| crystal | symmetry | system | functional | transition level above valence band (+1/0) [eV] | transition level below conduction band (+1/0) [eV] |
|---|---|---|---|---|---|
| bixbyite In2O3 | Ia-3 | Hg on In's site, on the In site with 6 O neighbours at a mean 2.19 Å, net spin 0 μB at charge +1 and 1 μB at charge 0 | HSE | 0.88 | 1.72 |